Simulation summary

formula & symmetry & theory & remark & theoretical band gap [eV] & measured \\
\hline
In$_{2}$ZnAu & P6$_{3}$/mmc & HSEsol & doubtful: it relaxed to a cell whose proportions differ from the given one's by over 8% & 0.0 & - \\
CsH & R3m & GGA-PBEsol & - & 2.3 & CsH (Fm-3m): band gap 4.4 eV (at zero pressure) \\